Calculated properties

Crystal, Case, Theory, Remark, Result
"H-covered Si(110) surface, apart from the reacting sites", "reaction Si3H8(g) → Si2H5* + SiH3* (dissociative adsorption) at two top atoms that face each other across a trough (bare Si and bare Si), 1.25 nm² simulation cell", RPBE//r2SCAN+rVV10, r2SCAN+rVV10 missed its lab check on barriers, "energy barrier measured from the adsorbed state 0.45 eV; transition-state energy relative to the separated reactants 0.83 eV; reverse activation energy 2.31 eV; ΔE‡_overall, largest rise from any state to a subsequent one 0.83 eV"
α-cristobalite SiO2(101) with a surface fluorine density of 4.9 nm⁻², "etch step (*O)3SiF + H(g) → (*O)2SiHF + *O• (H• breaking the Si-O back bond, from the Si side), lateral cell size: 1.63 nm²", r2SCAN+rVV10, this method missed its lab check on barriers; a lower path may exist; semilocal DFT tends to lower or remove radicals' barriers; the saddle may be that of another motion, "activation energy E_a with respect to the adsorbed reactant state 1.86 eV; effective activation energy E_a,eff (greatest rise from any state to any later state) 1.86 eV"
β-phase Si3N4 (0001) surface functionalized with NH2 at 6.0 groups/nm² and NH at 6.0 groups/nm², "etch step (*N)HfF3 + HF(g) + H2O(g) → *NH + HfF4(g) + H2O(g) (HF breaking the last Hf-N back bond, with H2O as the proton's relay; once the site has reacted with 2 HF; Hf in place of the reacting Si atom; the site also has a dative bond to *NH2), lateral cell size: 1.50 nm²", r2SCAN+rVV10, this method missed its lab check on barriers; a higher saddle may lie on the way, "activation energy E_a with respect to the adsorbed reactant state 1.05 eV; transition-state energy relative to the separated reactants -0.53 eV; reverse activation energy relative to the adsorbed products 1.71 eV; overall energy barrier (largest increase from any state to a subsequent one, including desorption) 2.78 eV"
"hexagonal La2O3, clean (0001) surface", "etch step *La + *OH + HF(g) → *La-F + H2O(g) (HF turning OH into H2O; once the site has reacted with 1 HF), lateral cell size: 1.20 nm²", HSE06-D3(BJ)//r2SCAN+rVV10, not checked against measurements; a barrierless path may exist; a higher saddle may lie on the way; no saddle was found, barrier height above the first point on the reaction path 0.81 eV
"hydroxylated anatase TiO2(001), with 4.7 terminal OH per nm²", "reaction OH* + EtOH → OEt* + H2O (surface group's replacement), 1.28 nm² cell", ωB97M-V//r2SCAN+rVV10, not checked against measurements, energy barrier measured from the adsorbed state 0.39 eV; transition-state energy relative to the separated reactants -0.35 eV; reverse activation energy from the adsorbed products 0.23 eV; overall energy barrier including desorption (largest rise from any state to a later one) 0.50 eV
Ge(111) whose top-layer Ge atoms each carry one H, "etch step (*Ge)GeH2Cl + H(g) → *Ge• + GeH3Cl(g) (H• breaking the last Ge-Ge back bond), in-plane supercell area: 1.25 nm2", RPBE//r2SCAN+rVV10, r2SCAN+rVV10 missed its lab check on barriers; semilocal DFT tends to lower or remove radicals' barriers, energy barrier from the adsorbed state 0.14 eV; transition-state energy relative to the separated reactants 0.18 eV; reverse activation energy from the adsorbed products 1.47 eV; overall barrier including desorption (largest rise from any state to a later one) 0.18 eV
Si0.5Ge0.5(100) (2×1) reconstruction with one H on each atom of the dimers, "etch step H2O2(g) → H2O (near the surface, with no covalent bond to it) + O (on the site's own Ge and its neighbour Si), with the surface's Ge-Si (the named bond) parted (the first reaction of H2O2 near the Ge-Si dimer bond of (*Si)2(*SiH)GeH), near the site: one Si atom starts bonded to H at 1.49, Ge at 2.38, Ge at 2.39, Ge at 2.44 Å, 1.22 nm² cell", HSE06-D3(BJ)//r2SCAN+rVV10, r2SCAN+rVV10 missed its lab check on barriers; another bond may react more easily; one random arrangement of the alloy, energy barrier from the adsorbed state 1.06 eV; transition-state energy relative to the separated reactants 0.84 eV; reverse activation energy 5.42 eV; max_(i<j) (E_j − E_i) along the reaction path 1.06 eV
hydroxylated m-ZrO2(001) with 7.5 bridging OH per nm², "etch step HF(g) → F (on 1 Zr) + H (on 1 O) (HF splitting its H-F bond, starting over Zr and O), lateral cell size: 1.07 nm²", r2SCAN+rVV10, not checked against measurements; no saddle was found; the barrier from the intact adsorbed state is unknown, barrier height above the first point on the reaction path 0.00 eV
Si2N2O with an amorphous structure, "reaction Si-O + CH3OH → Si-OCH3 + H-O of one molecule with one Si-O bond, one bond chosen as representative, 1.64 Å long, coordination 1 O + 3 N at the attacked Si and 2 Si at the leaving O, angle at that O 114°", r2SCAN+rVV10, "barely checked against measurements; a learned potential made the glass; other bonds change too; probably about 0.2 eV too low, to judge by coupled cluster on molecules; includes the molecule's move from another atom, where it may react more easily; the attacked bond doesn't fully break; a higher saddle may lie on the way", energy barrier relative to the most stable pre-reaction complex at the bond 1.80 eV
F-covered Ta(110) (3.3 F atoms per nm² on the terrace), "etch step *TaO + *F → TaOF(g) (the Ta is an adatom, and takes F from the terrace), in-plane supercell area: 1.23 nm2", rev-vdW-DF2//r2SCAN+rVV10, not checked against measurements; a higher saddle may lie on the way, reaction barrier 0.50 eV; reverse activation energy from the adsorbed products 0.83 eV; overall barrier including desorption (largest rise from any state to a later one) 5.27 eV
clean (110) surface of InP, "reaction H2O(g) → OH* + H* (dissociative adsorption; OH goes to the In atom and H to the P atom) at two bonded surface atoms (bare In and bare P), computational cell spanning 1.47 nm^2", HSE06-D3(BJ)//r2SCAN+rVV10, r2SCAN+rVV10 missed its lab check on barriers, reaction barrier with respect to the adsorbed initial state 1.61 eV; transition-state energy relative to the separated reactants 0.68 eV; reverse activation barrier from an intermediate 0.21 eV
otherwise clean GaAs(110), "reaction H* + H* → H2(g) (recombinative desorption) at two bonded surface atoms (Ga-H and N-H), 1.35 nm² cell", r2SCAN+rVV10, this method missed its lab check on barriers, energy barrier 1.96 eV; reverse activation energy from the adsorbed products 0.87 eV
HfF4(100), "ligand transfer F* + AlCl(CH3)2 → Cl* + AlF(CH3)2, which hands Cl to a top Hf atom (originally bonded to 6 F; already with 1 Cl in place of as many F), 1.52 nm² cell", HSE06-D3(BJ)//r2SCAN+rVV10, r2SCAN+rVV10 missed its lab check on barriers; a higher saddle may lie on the way; a lower path may exist; the saddle may be that of another motion, energy barrier from the adsorbed state 0.79 eV; transition-state energy relative to the separated reactants -0.97 eV; reverse activation energy from the adsorbed products 0.28 eV; overall barrier including desorption (largest rise from any state to a later one) 2.10 eV
"hydroxylated monoclinic HfO2(-111) surface with terminal and bridging OH densities of 2.3 and 2.3 nm⁻², respectively", "reaction O-Ta(NtBu)(NEt2)2* + H2O → O-Ta(NtBu)(NEt2)(OH)* + HNEt2 (co-reactant's ligand exchange; following O-H* + Ta(NtBu)(NEt2)3 → O-Ta(NtBu)(NEt2)2* + HNEt2; the grafted Ta is bonded to two O of the surface), 1.31 nm² simulation cell", ωB97M-V//r2SCAN+rVV10, r2SCAN+rVV10 missed its lab check on barriers; a higher saddle may lie on the way; the barrier may be largely the molecule's release from another site, energy barrier measured from the adsorbed state 1.25 eV; transition-state energy relative to the separated reactants -0.01 eV; reverse activation energy from an intermediate 1.22 eV
clean m-WO3(001), "etch step NF3(g) → F (on 1 W) + NF2 (on 1 O) (NF3 breaking its N-F bond), in-plane supercell area: 1.08 nm2", r2SCAN+rVV10, not checked against measurements, energy barrier from the adsorbed state 0.76 eV; transition-state energy relative to the separated reactants 0.25 eV; reverse activation energy 1.00 eV; max_(i<j) (E_j − E_i) along the reaction path 0.76 eV
HfAl2O5 with an amorphous structure, "reaction Hf-O + H2 → Hf-H + H-O of one molecule with one Hf-O bond, one representative bond of length 2 Å between the attacked Hf (bound to 7 O) and the departing O (bound to 1 Al and 2 Hf, at 103° and 121° to the bond)", r2SCAN on r2SCAN+rVV10 geometries, "barely checked against measurements; a learned potential made the glass; probably about 0.2 eV too low, to judge by coupled cluster on molecules; the search is unsure in glasses with a metal; includes the molecule's move from another atom, where it may react more easily; the attacked bond doesn't fully break", energy barrier relative to the most stable pre-reaction complex at the bond 1.46 eV
"chlorinated α-Al2O3(0001), with 5.1 terminal Cl and 5.1 bridging OH per nm²", "reaction O-H* + AlMe3 → O-AlMe2* + CH4 (first ligand exchange), 1.37 nm² cell", r2SCAN+rVV10, this method missed its lab check on barriers, reaction barrier with respect to the adsorbed initial state 1.25 eV; transition-state energy relative to the separated reactants 0.71 eV; reverse activation energy relative to the adsorbed products 2.74 eV; overall energy barrier including desorption (largest rise from any state to a subsequent one) 1.25 eV
"InAs (110) surface, no adsorbates", "etch step *InF2 + F2(g) → *InF2-F + F (on 1 As and 1 In) (F2 splitting its F-F bond; once the site has reacted with 2 F2), in-plane supercell area: 1.57 nm2", r2SCAN+rVV10, not checked against measurements; a lower path may exist; no saddle was found; the barrier from the intact adsorbed state is unknown, "forward activation energy, relative to the initial state (IS) 0.00 eV"
hydrogen-covered germanium (001) 2×1 surface, "reaction Si3H8(g) + H* → Si2H5* + SiH4(g) (exchange with a surface group; the molecule's Si atom gives one of its own H atoms to the leaving group, and takes the surface's) at a surface Sn atom next to Ge, 2.56 nm² simulation cell", r2SCAN+rVV10, not checked against measurements; a lower path may exist, energy barrier measured from the adsorbed state 1.75 eV; transition-state energy relative to the separated reactants 1.30 eV; reverse activation energy from the adsorbed products 2.06 eV; overall energy barrier including desorption (largest rise from any state to a later one) 1.75 eV
otherwise adsorbate-free β2(2×4) GaAs(001), "reaction H2(g) + CH3* → H* + CH4(g) (exchange with a surface group; the molecule's H atom bonds to the surface group's C atom, and the rest of the molecule stays on the surface) at a surface Ga atom at the trench's edge, H on an adjacent As, 2.55 nm² surface cell", RPBE//r2SCAN+rVV10, not checked against measurements, energy barrier measured from the adsorbed state 1.60 eV; transition-state energy relative to the separated reactants 1.67 eV; reverse activation energy from the adsorbed products 1.53 eV; overall energy barrier including desorption (largest rise from any state to a later one) 1.67 eV
fluorinated wurtzite ZnO (10-10) surface with an F coverage of 11.9 nm⁻², "ligand transfer F* + Htfac → tfac* + HF (tfac = trifluoroacetylacetonate), which hands tfac to a top Zn atom (originally bonded to 4 F and 1 O), in-plane supercell area: 1.34 nm2", RPBE//r2SCAN+rVV10, "r2SCAN+rVV10 missed its lab check on barriers; a higher saddle may lie on the way; the barrier may be largely the molecule's release from another site; the surface is metastable, as it has a lower form", energy barrier from the adsorbed state 0.50 eV; transition-state energy relative to the separated reactants 1.17 eV; reverse activation energy from the adsorbed products 0.31 eV; overall barrier including desorption (largest rise from any state to a later one) 1.17 eV
"4H-SiC(0001):OH, one OH group per outermost Si", "reaction O-H* + ZnEt2 → O-ZnEt* + C2H6 (first ligand exchange), computational cell spanning 0.98 nm^2", HSE06-D3(BJ)//r2SCAN+rVV10, r2SCAN+rVV10 missed its lab check on barriers; on the hexagonally stacked one of this polytype's two terraces, reaction barrier with respect to the adsorbed initial state 0.57 eV; transition-state energy relative to the separated reactants 0.03 eV; reverse activation energy relative to the adsorbed products 2.07 eV; overall energy barrier including desorption (largest rise from any state to a subsequent one) 0.57 eV
amorphous Y2O3, "reaction Y-O + NH3 → Y-NH2 + H-O of one molecule with one Y-O bond, at one 2.12 Å bond picked for a low transition state, with the attacked Y bonded to 5 O, and the leaving O to 4 Y at angles of 96°, 98° and 160° to the bond", r2SCAN+rVV10, "barely checked against measurements; a learned potential made the glass; other bonds change too; probably about 0.2 eV too low, to judge by coupled cluster on molecules; the search is unsure in glasses with a metal; next to no barrier is left with zero-point energy; the attacked bond doesn't fully break", energy barrier relative to the most stable pre-reaction complex at the bond 0.10 eV
clean Si0.5Ge0.5(001)-(2×1) at the in-plane lattice constant of Si (−2.0% strain), "reaction Sn (adatom) + Si (top layer) → Sn (top layer) + Si (adatom) (an adatom's exchange into the top layer), 2.36 nm² simulation cell", rev-vdW-DF2//r2SCAN+rVV10, not checked against measurements; a structure isn't fully relaxed; one random arrangement of the alloy, energy barrier 1.51 eV; reverse activation energy 0.84 eV